Calculations on intermetallic NbFeCoZn in F-43m with r²SCAN yield a mean combined spin moment of each Fe atom and the polarization it induces of 1.65 Bohr magnetons and a mean combined spin moment of each Co atom and the polarization it induces of 1.08 Bohr magnetons.

With r²SCAN, we obtain for intermetallic Sr2CaAl in P4/mmm an Al 3p PDOS per atom integrated over occupied states of 2.9 and an Al 3p-band center vs. E_F (occupied states) of -1.10 eV.

Calculations on intermetallic CrMnPt6 in P4/mmm with r²SCAN yield a ρ of 17.8 g cm⁻³.

With r²SCAN, we obtain for ordered VGa0.25Al0.75 in C2/m a D(E_F) of 0.36 per eV per atom.